Calculated properties

1. Mo5B2Si (Fmmm), C substituting for B, 1 in 8: PBEsol substitutional energy 1.5 eV
2. CuPt-ordered In0.5Ga0.5P (R3m, no. 160), C_{P} (next to 3 Ga and 1 In), +1.5% biaxial strain in the (0001) plane (cubic {111}), 1 in 14 substituted: PBE cell length a 4.114 Å, lattice constant c 19.50 Å, doped-site bond distance d_avg, averaged over the 4 nearest neighbours 2.148 Å, relative change in volume per atom -1.466 %
3. spinel zinc chromite, neutral V_{Zn}, 28-atom host supercell: PW91 (remark: not the ground state) computed maximum gap around the Fermi energy 0.557 eV, computed energy gap between occupied and unoccupied states 0.000 eV
4. Ta3SnS6 (P6_3/mcm, no. 193), neutral Ta_{Sn}, 40-atom supercell, referenced to the pure elements: LDA defect formation energy -0.5 eV